r2SCAN with HSE06 band edges gives interstitial H in RuAl2 (Fddd) a (0/+) charge transition level above the VBM of 0.58 eV and a (0/+) charge transition level below the CBM of 0.01 eV.

r2SCAN gives a (101) slab of tetragonal ordered Mg0.5Zn0.5Ir2Ga (P4/mmm) (top layer half a plane of MgZn, then 2 Ir) an outward displacement of the outermost Zn atoms relative to the slab centre of -0.09 Å and an outward displacement of the outermost Mg atoms relative to the slab centre of 0.04 Å.

r2SCAN predicts that dilute Mg incorporated on the Al sublattice (Mg_Al) in hexagonal AlB2 (P6/mmm) (remark: with a chemical potential of 0.0 eV for the replaced atom) has a solution energy relative to the elemental solute of -0.93 eV.

r2SCAN gives a dilute Al impurity in hexagonal Ti3GaN2 (P6_3/mmc) (remark: it replaces Ga; with a chemical potential of -0.75 eV for the replaced atom) a solution energy relative to the elemental solute of -0.62 eV.

r2SCAN predicts that a random substitutional alloy of Cu2Cd0.333Zn0.667GeSe4 (I-42m) has an alloy formation energy relative to the end members of 1.6 meV per atom, a solid-solution interaction parameter W of 0.056 eV per shared site, a density of 5.58 g/cc and a unit-cell volume increase over the Vegard value of 0.0 %.

r2SCAN with HSE06 band edges gives Cu vacancy in Cu2MgTiS4 (I-42m) (in the growth that favours it most) a ΔE_f(q = 0) with the Fermi energy at the VBM of 1.34 eV and a ΔE_f(q = -1) with the Fermi energy at the VBM of 1.50 eV.

r2SCAN+rVV10 with HSE06 band edges predicts that the Sb self-interstitial (Sb_i) in monoclinic BiSb7Te12 (C2/m) (at the allowed chemical potentials that minimize its formation energy) (remark: further charges may be stable) has an energy of defect formation with the Fermi level at the gap centre of 1.88 eV.

r2SCAN predicts that a (001) slab of tetragonal RhNiP (P4/nmm) (top layer Rh, then P) has a work function φ of 4.46 eV.

r2SCAN with HSE06 band edges gives the O self-interstitial (O_i) in trigonal Mg4Bi2O9 (P-3c1) a (+/2+) charge transition level above the VBM of 0.64 eV, a (+/2+) charge transition level below the CBM of 2.21 eV, a (0/+) charge transition level above the VBM of 1.29 eV and a (0/+) charge transition level below the CBM of 1.56 eV.

r2SCAN+rVV10 predicts that a (201) slab of tetragonal BaTe3 (P-42_1m) (top layer half a plane of Ba, then 3 Te, from the bulk band edges) has an ionization potential (IP) of 4.68 eV.

r2SCAN predicts that a dilute Si impurity in Mn2Nb Laves phase (remark: it replaces Mn; with a chemical potential of -0.08 eV for the replaced atom) has a solution energy relative to the elemental solute of -1.79 eV.

r2SCAN predicts that a (01-12) slab of trigonal Ba10P6O24S (P-3) (top layer BaO (out of Ba3O), then O, O (out of PO3), half a plane of Ba, PO2 (out of PO3), 2 Ba (out of Ba3O) and Ba, from the bulk band edges) has an ionization potential (IP) of 4.07 eV.